We ran PBE+D3(BJ)+SOC on zinc-blende BeSe (F-43m) and found that its cell volume per atom is 17.0 Å³/atom.
We ran GGA-PBEsol on a (100) slab of molybdenum phosphide (MoP2) (C2/m) (d_slab = 3.7 Å) and found that its surface energy γ is 1.68 J/m².
When α-CuV2O6 (P-1) is calculated with DFT-LDA, the a-axis length is 3.537 Å, the b is 4.794 Å, the c is 6.245 Å, the density is 4.719 g/cc, the mean NN distance is 1.734 Å and the min. internuclear distance is 1.661 Å.
When the (100) surface of Te (Cmmm) (4.5 Å film) is calculated with optB88-vdW (remark: doubtful), the D(E) averaged from about 0.2 eV below to about 0.2 eV above EF is 1.189 states/eV per atom.
When nickel indium antimonide (Ni4InSb) (P-6m2) is calculated with PET-OMat-S (machine-learned potential), the c44 is 20.20 GPa.
We ran GGA-PBEsol on ordered AlP0.6As0.4 (R3m) and found that its softest optical mode frequency at q = 0 (negative if unstable) is 54.64 1/cm.
We ran GGA-PBE on a (11-20) slab of lithium fluoride (Li2F) (P-3m1) (d_slab = 4.3 Å) and found that its D(E) averaged from about 0.2 eV below to about 0.2 eV above EF is 0.244 states/eV per atom.
When the (001) surface of InGaS3 (C2/m) (21.0 Å film) is calculated with DFT-LDA, the work function is 5.71 eV.
We ran PBE+D3(BJ) on a nanosheet of Bi2Pd intermetallic (I4/mmm) (N = 4 layers) and found that its D(E) averaged from about 0.2 eV below to about 0.2 eV above EF is 0.415 states/eV per atom.
When W2S3O3 (Fmmm) is calculated with GGA-PBEsol, the cell volume per atom is 18.7 Å³/atom.
When a (001) slab of tantalum niobium silicide (Ta2NbSi6) (C222) (d_slab = 19.7 Å) is calculated with GGA-PBE (remark: doubtful: it includes the strain energy of another functional's geometry), the surface energy γ is 2.35 J/m².
We ran GGA-PBEsol on the point defect Si_As (next to 3 Al and 1 Ga) in Ga2AlAs2Sb (P3m1) (1 of 8 replaced) and found that its substitution energy E_sub is 1.33 eV.